DFT results

* LiLu$_{2}$NbO$_{6}$ in No. 146: r2SCAN volume 12.6 Å³ per atom
* GdAuAl$_{3}$ in No. 129: r2SCAN volume 19.7 Å³ per atom